Relaxed structures from a DFT study of the etch step (*N)2(*NH)SiF + HCl(g) → (*N)(*NH)SiClF + *NH (HCl breaking the Si-N back bond (to *N)) on amorphous Si3N4 with 4.3 F and 4.3 NH per nm²

They can include metastable forms, forms that only their symmetry keeps from distorting, and reference structures, such as a clean host or a free molecule. Many lattices were held, and may come from another functional. Learned potentials proposed many of the starting structures, and made any amorphous part.

A slab (1 Cl, 5 F, 19 H, 41 N and 31 Si atoms), relaxed in r2SCAN+rVV10 with the first 39 atoms held:
97
Lattice="10.7284 0 0 0.5929 10.8538 0 0 0 22.5" pbc="T T F"
H 2.188 4.547 6
H 5.754 2.33 6.18
H 10.494 4.261 6.169
H 3.997 7.335 6.398
H 6.981 8.052 6.418
H 3.483 2.948 6.589
H 6.258 10.457 6.727
H 5.228 4.859 6.786
Si 1.007 4.577 6.898
H 1.956 8.568 7.009
H 10.335 1.802 7.179
N 3.734 6.919 7.282
Si 5.192 1.868 7.478
N 3.711 2.662 7.536
N 8.811 6.255 7.483
H 2.967 10.382 7.474
N 5.474 0.144 7.553
H 8.732 0.884 7.606
H 11.187 8.916 7.608
N 0.959 6.191 7.706
Si 7.428 7.49 7.714
N 8.138 0.096 7.828
Si 4.791 5.75 7.882
Si 2.231 7.385 7.867
N 10.335 8.554 8.019
N 1.193 3.546 8.275
Si 10.277 6.88 8.401
N 3.258 10.443 8.433
Si 10.619 2.415 8.501
N 6.178 6.616 8.522
Si 6.697 0.455 8.707
N 6.376 2.136 8.839
Si 2.889 3.427 8.774
Si 9.291 9.658 8.783
Si 8.696 4.95 8.914
N 7.897 8.588 8.904
N 9.094 3.269 8.985
N 3.942 4.813 9.137
N 2.371 7.853 9.543
N 0.528 1.113 9.525
Si 2.248 0.792 9.609
Si 3.473 9.261 9.637
Si 7.521 3.022 9.84
N 9.8 5.947 9.791
N 7.266 4.731 9.893
N 3.043 2.259 10.014
N 4.968 8.65 10.049
Si 6.636 8.92 10.041
Si 6.414 6.193 10.213
N 7.084 10.541 10.342
N 9.645 10.524 10.301
Si 3.917 5.097 10.828
N 3.356 10.55 10.818
Si 10.547 0.221 10.87
Si 1.935 7.101 11.11
N 7.047 7.576 11.058
N 5.004 6.286 11.244
N 2.303 5.382 11.296
N 8.103 2.506 11.394
Si 10.016 5.796 11.465
Si 8.404 10.426 11.49
Si 3.595 2.453 11.646
N 4.585 3.775 11.597
N 11.068 7.098 11.721
Si 4.663 7.932 11.65
N 0.915 9.662 11.653
N 10.586 4.198 11.892
Si 9.682 2.77 12.007
N 10.622 1.371 12.188
N 2.992 8.002 12.17
Si 4.232 10.632 12.307
N 4.503 1.214 12.361
H 5.114 4.014 12.425
Si 1.507 4.326 12.427
Si 10.553 8.583 12.444
N 8.877 8.92 12.371
Si 7.885 7.543 12.504
N 8.73 6.081 12.553
N 5.229 9.253 12.643
N 2.204 2.765 12.65
N 7.564 0.54 12.874
Si 2.04 9.316 12.922
Si 7.378 2.22 13.081
F 6.715 3.71 13.094
Si 1.3 1.402 13.246
H 4.789 1.467 13.311
H 8.521 5.407 13.276
N 2.838 10.779 13.381
F 8.97 2.823 13.633
H 5.445 9.099 13.622
H 8.025 10.829 13.705
F 1.467 5.053 13.845
F 6.989 7.545 13.829
N 0.752 8.745 13.907
H 0.82 8.046 14.633
F 0.746 1.788 14.678
Cl 6.535 1.944 15.048

A slab (1 Cl, 5 F, 19 H, 41 N and 31 Si atoms), relaxed in r2SCAN+rVV10 with the first 39 atoms held:
97
Lattice="10.7284 0 0 0.5929 10.8538 0 0 0 22.5" pbc="T T F"
H 2.188 4.547 6
H 5.754 2.33 6.18
H 10.494 4.261 6.169
H 3.997 7.335 6.398
H 6.981 8.052 6.418
H 3.483 2.948 6.589
H 6.258 10.457 6.727
H 5.228 4.859 6.786
Si 1.007 4.577 6.898
H 1.956 8.568 7.009
H 10.335 1.802 7.179
N 3.734 6.919 7.282
Si 5.192 1.868 7.478
N 3.711 2.662 7.536
N 8.811 6.255 7.483
H 2.967 10.382 7.474
N 5.474 0.144 7.553
H 8.732 0.884 7.606
H 11.187 8.916 7.608
N 0.959 6.191 7.706
Si 7.428 7.49 7.714
N 8.138 0.096 7.828
Si 4.791 5.75 7.882
Si 2.231 7.385 7.867
N 10.335 8.554 8.019
N 1.193 3.546 8.275
Si 10.277 6.88 8.401
N 3.258 10.443 8.433
Si 10.619 2.415 8.501
N 6.178 6.616 8.522
Si 6.697 0.455 8.707
N 6.376 2.136 8.839
Si 2.889 3.427 8.774
Si 9.291 9.658 8.783
Si 8.696 4.95 8.914
N 7.897 8.588 8.904
N 9.094 3.269 8.985
N 3.942 4.813 9.137
N 2.371 7.853 9.543
Si 2.265 0.8 9.616
N 0.542 1.137 9.559
Si 3.48 9.262 9.637
Si 7.495 3.032 9.816
N 9.794 5.961 9.792
N 7.269 4.739 9.882
N 3.085 2.268 10.001
N 4.98 8.645 10.028
Si 6.641 8.916 10.037
Si 6.421 6.198 10.211
N 7.105 10.531 10.346
N 9.644 10.51 10.315
Si 3.923 5.098 10.827
N 3.414 10.566 10.814
Si 10.524 0.254 10.891
Si 1.954 7.071 11.11
N 7.057 7.578 11.068
N 5.007 6.293 11.235
N 2.294 5.34 11.277
N 7.787 2.447 11.419
Si 10.015 5.755 11.462
Si 8.426 10.328 11.52
Si 3.658 2.458 11.63
N 4.641 3.807 11.644
Si 4.691 7.943 11.635
N 0.963 9.682 11.623
N 11.095 7.059 11.745
N 10.495 4.11 11.827
N 3.028 7.995 12.144
N 4.751 1.269 12.207
Si 9.42 2.746 12.232
Si 4.393 10.704 12.245
N 10.478 1.359 12.251
Si 1.427 4.244 12.341
Si 10.635 8.57 12.445
N 8.953 8.857 12.376
Si 6.466 1.748 12.493
N 8.704 6.022 12.534
Si 7.916 7.51 12.509
N 2.205 2.707 12.563
H 4.985 4.092 12.556
N 5.276 9.27 12.611
N 7.38 0.385 12.892
Si 2.131 9.354 12.857
Si 1.262 1.404 13.202
H 8.636 5.409 13.338
N 2.939 10.841 13.323
H 5.509 9.15 13.593
F 6.304 2.786 13.686
F 8.977 3.044 13.732
F 1.403 4.936 13.78
F 7.023 7.559 13.831
H 7.956 10.754 13.779
N 0.863 8.791 13.881
H 0.958 8.115 14.627
F 0.806 1.76 14.672
H 3.894 10.791 14.914
Cl 4.909 10.63 15.747

A slab (1 Cl, 5 F, 19 H, 41 N and 31 Si atoms), relaxed in r2SCAN+rVV10 with the first 39 atoms held:
97
Lattice="10.7284 0 0 0.5929 10.8538 0 0 0 22.5" pbc="T T F"
H 2.188 4.547 6
H 5.754 2.33 6.18
H 10.494 4.261 6.169
H 3.997 7.335 6.398
H 6.981 8.052 6.418
H 3.483 2.948 6.589
H 6.258 10.457 6.727
H 5.228 4.859 6.786
Si 1.007 4.577 6.898
H 1.956 8.568 7.009
H 10.335 1.802 7.179
N 3.734 6.919 7.282
Si 5.192 1.868 7.478
N 3.711 2.662 7.536
N 8.811 6.255 7.483
H 2.967 10.382 7.474
N 5.474 0.144 7.553
H 8.732 0.884 7.606
H 11.187 8.916 7.608
N 0.959 6.191 7.706
Si 7.428 7.49 7.714
N 8.138 0.096 7.828
Si 4.791 5.75 7.882
Si 2.231 7.385 7.867
N 10.335 8.554 8.019
N 1.193 3.546 8.275
Si 10.277 6.88 8.401
N 3.258 10.443 8.433
Si 10.619 2.415 8.501
N 6.178 6.616 8.522
Si 6.697 0.455 8.707
N 6.376 2.136 8.839
Si 2.889 3.427 8.774
Si 9.291 9.658 8.783
Si 8.696 4.95 8.914
N 7.897 8.588 8.904
N 9.094 3.269 8.985
N 3.942 4.813 9.137
N 2.371 7.853 9.543
Si 2.269 0.8 9.617
N 0.546 1.14 9.558
Si 3.481 9.263 9.637
Si 7.493 3.035 9.814
N 9.792 5.961 9.795
N 7.268 4.74 9.883
N 3.088 2.27 10.003
N 4.98 8.642 10.027
Si 6.639 8.917 10.036
Si 6.419 6.199 10.212
N 7.106 10.533 10.345
N 9.647 10.518 10.307
Si 3.923 5.096 10.827
N 3.425 10.566 10.809
Si 10.53 0.253 10.887
Si 1.954 7.07 11.111
N 7.053 7.581 11.069
N 5.005 6.294 11.236
N 2.295 5.338 11.279
N 7.782 2.45 11.419
Si 10.009 5.755 11.466
Si 8.432 10.327 11.51
Si 3.655 2.459 11.635
N 4.645 3.805 11.647
Si 4.686 7.945 11.635
N 0.963 9.676 11.61
N 11.096 7.053 11.746
N 10.488 4.111 11.838
N 3.025 7.997 12.146
N 4.745 1.269 12.22
N 10.481 1.356 12.248
Si 9.423 2.738 12.227
Si 1.426 4.245 12.346
Si 4.37 10.708 12.266
Si 10.637 8.568 12.435
N 8.958 8.861 12.362
Si 6.462 1.738 12.478
N 8.696 6.027 12.537
Si 7.919 7.519 12.505
N 2.205 2.71 12.567
H 4.979 4.1 12.56
N 5.267 9.275 12.615
N 7.38 0.379 12.884
Si 2.126 9.363 12.859
Si 1.268 1.398 13.209
N 2.925 10.844 13.312
H 8.663 5.47 13.386
H 5.524 9.121 13.584
F 6.314 2.756 13.703
F 8.976 3.008 13.739
F 1.401 4.94 13.783
F 7.035 7.612 13.833
H 7.992 10.753 13.772
N 0.853 8.795 13.875
H 0.947 8.119 14.621
F 0.788 1.782 14.666
H 7.589 3.863 15.194
Cl 7.464 5.021 15.732

A slab (1 Cl, 5 F, 19 H, 41 N and 31 Si atoms), relaxed in r2SCAN+rVV10 with the first 39 atoms held:
97
Lattice="10.7284 0 0 0.5929 10.8538 0 0 0 22.5" pbc="T T F"
H 2.188 4.547 6
H 5.754 2.33 6.18
H 10.494 4.261 6.169
H 3.997 7.335 6.398
H 6.981 8.052 6.418
H 3.483 2.948 6.589
H 6.258 10.457 6.727
H 5.228 4.859 6.786
Si 1.007 4.577 6.898
H 1.956 8.568 7.009
H 10.335 1.802 7.179
N 3.734 6.919 7.282
Si 5.192 1.868 7.478
N 3.711 2.662 7.536
N 8.811 6.255 7.483
H 2.967 10.382 7.474
N 5.474 0.144 7.553
H 8.732 0.884 7.606
H 11.187 8.916 7.608
N 0.959 6.191 7.706
Si 7.428 7.49 7.714
N 8.138 0.096 7.828
Si 4.791 5.75 7.882
Si 2.231 7.385 7.867
N 10.335 8.554 8.019
N 1.193 3.546 8.275
Si 10.277 6.88 8.401
N 3.258 10.443 8.433
Si 10.619 2.415 8.501
N 6.178 6.616 8.522
Si 6.697 0.455 8.707
N 6.376 2.136 8.839
Si 2.889 3.427 8.774
Si 9.291 9.658 8.783
Si 8.696 4.95 8.914
N 7.897 8.588 8.904
N 9.094 3.269 8.985
N 3.942 4.813 9.137
N 2.371 7.853 9.543
Si 2.267 0.8 9.618
N 0.542 1.138 9.561
Si 3.482 9.263 9.639
Si 7.495 3.034 9.816
N 9.794 5.96 9.791
N 7.269 4.74 9.882
N 3.085 2.27 10.003
N 4.982 8.645 10.034
Si 6.641 8.916 10.039
Si 6.419 6.198 10.209
N 7.105 10.531 10.348
N 9.644 10.51 10.314
Si 3.925 5.096 10.829
N 3.423 10.566 10.81
Si 10.525 0.256 10.894
Si 1.954 7.072 11.11
N 7.064 7.575 11.068
N 5.007 6.297 11.229
N 2.297 5.342 11.283
N 7.787 2.451 11.419
Si 10.021 5.751 11.457
Si 8.427 10.328 11.519
Si 3.658 2.459 11.634
N 4.647 3.805 11.648
Si 4.679 7.943 11.638
N 0.957 9.681 11.623
N 11.094 7.057 11.744
N 10.499 4.11 11.828
N 3.02 8.004 12.14
N 4.748 1.268 12.219
Si 9.424 2.745 12.232
N 10.481 1.36 12.254
Si 1.431 4.244 12.345
Si 4.374 10.707 12.266
Si 10.637 8.568 12.445
N 8.953 8.859 12.384
Si 6.464 1.753 12.488
N 8.707 6.015 12.533
Si 7.928 7.506 12.5
N 2.209 2.71 12.57
H 4.94 4.107 12.575
N 5.271 9.267 12.624
N 7.378 0.386 12.888
Si 2.127 9.364 12.862
Si 1.272 1.399 13.212
H 8.672 5.415 13.347
N 2.929 10.843 13.314
H 5.471 9.114 13.606
F 6.313 2.779 13.695
F 8.976 3.051 13.731
F 1.397 4.939 13.785
F 7.044 7.537 13.847
H 8.003 10.774 13.783
N 0.861 8.784 13.883
H 0.973 8.093 14.613
F 0.795 1.78 14.671
Cl 4.399 5.735 14.703
H 5.633 6.087 14.72

A slab (1 Cl, 5 F, 19 H, 41 N and 31 Si atoms), relaxed in r2SCAN+rVV10 with the first 39 atoms held:
97
Lattice="10.7284 0 0 0.5929 10.8538 0 0 0 22.5" pbc="T T F"
H 2.188 4.547 6
H 5.754 2.33 6.18
H 10.494 4.26 6.169
H 3.997 7.335 6.398
H 6.981 8.052 6.418
H 3.483 2.948 6.589
H 6.258 10.457 6.727
H 5.228 4.858 6.786
Si 1.007 4.578 6.898
H 1.956 8.568 7.009
H 10.335 1.802 7.178
N 3.734 6.919 7.282
Si 5.192 1.868 7.478
N 3.711 2.662 7.536
N 8.811 6.255 7.483
H 2.967 10.382 7.474
N 5.474 0.144 7.553
H 8.732 0.884 7.606
H 11.187 8.916 7.608
N 0.959 6.191 7.706
Si 7.428 7.49 7.714
N 8.138 0.096 7.828
Si 4.791 5.75 7.882
Si 2.231 7.385 7.867
N 10.335 8.554 8.019
N 1.193 3.546 8.276
Si 10.277 6.88 8.401
N 3.258 10.443 8.433
Si 10.619 2.415 8.501
N 6.178 6.616 8.522
Si 6.696 0.455 8.708
N 6.376 2.136 8.84
Si 2.89 3.427 8.774
Si 9.291 9.658 8.783
Si 8.696 4.95 8.914
N 7.897 8.588 8.904
N 9.094 3.269 8.985
N 3.942 4.813 9.137
N 2.371 7.853 9.543
Si 2.237 0.79 9.619
N 0.518 1.131 9.565
Si 3.467 9.256 9.634
Si 7.53 3.033 9.787
N 9.795 5.947 9.788
N 7.253 4.731 9.861
N 3.075 2.247 10.014
N 4.957 8.627 10.047
Si 6.623 8.903 10.033
Si 6.419 6.187 10.207
N 7.042 10.532 10.345
N 9.596 10.552 10.331
Si 3.95 5.053 10.837
N 3.343 10.536 10.816
Si 10.5 0.255 10.911
Si 1.949 7.058 11.1
N 7.054 7.565 11.053
N 8.122 2.544 11.321
N 2.333 5.337 11.296
N 5.018 6.26 11.254
Si 10.032 5.752 11.455
Si 8.336 10.395 11.512
N 4.663 3.726 11.608
Si 4.651 7.905 11.643
N 0.899 9.662 11.629
Si 3.645 2.408 11.659
N 11.084 7.063 11.706
N 10.597 4.156 11.854
H 7.424 2.315 12.016
Si 9.586 2.796 12.217
N 2.983 7.977 12.162
N 10.534 1.352 12.282
Si 4.194 10.588 12.308
N 4.537 1.143 12.389
Si 1.503 4.265 12.395
Si 10.556 8.556 12.403
N 8.887 8.904 12.36
H 5.122 3.981 12.477
N 8.722 6.042 12.53
Si 7.895 7.518 12.499
N 2.219 2.697 12.615
N 5.21 9.22 12.641
N 7.271 0.44 12.92
Si 2.019 9.295 12.901
Si 1.275 1.377 13.261
H 8.659 5.439 13.342
N 2.815 10.751 13.374
Si 5.805 1.072 13.515
H 5.396 9.062 13.626
H 7.916 0.262 13.689
F 9.052 3.051 13.704
F 1.502 4.97 13.826
F 7.002 7.523 13.824
N 0.736 8.714 13.881
Cl 6.088 2.891 14.412
H 0.815 7.992 14.583
F 5.353 0.151 14.735
F 0.81 1.78 14.718
